First-principles data

With HSE06, we obtain for O interstitial near the interface of noncrystalline SiO2 on noncrystalline InGaZnO4 (model 2) (1.1 Å from interface 2 in a-SiO2, coordinated by 1 In and 1 O in the +1 charge state and by 3 In in the -2 charge state) (remark: one site in one model; shallow levels aren't counted; includes a wider rearrangement of the stack; the defect moves or rebonds away from this site; its depth differs with its charge) a stable charge with the Fermi level at the VBM of amorphous InGaZnO4 of 1 e and a stable charge with the Fermi level at the CBM of amorphous InGaZnO4 of -2 e.

With r2SCAN, we obtain for N on O's site near the interface of amorphous Al2O3 on amorphous InGaZnO4 (6.5 Å into the amorphous InGaZnO4 from interface 1) (remark: one site in one model; shallow levels aren't counted; includes a wider rearrangement of the stack; a lower state of another sort isn't counted; its depth differs with its charge) a stable charge with the Fermi level at the VBM of amorphous InGaZnO4 of 7 e.